compound	system	functional	remark	log10(equilibrium coverage) of the molecularly adsorbed species at 250 °C, as a fraction of sites and with reactions neglected
a-SiO2 (4.1 OH/nm²)	tetrakis(dimethylamido)hafnium adsorbed on a full inhibitor layer of trimethoxy(propyl)silane (bound by Si(nPr)(OMe)3 + H* → SiC5H13O2* + CH4O; 2.8 per nm²), less one molecule per cell,, 1.45 nm² cell, gas at 10 Pa	transition-state theory on rev-vdW-DF2//r2SCAN+rVV10	not checked against measurements; one patch of a glass that a learned potential made; the slab has a lower form; with estimated vibrations	-8.9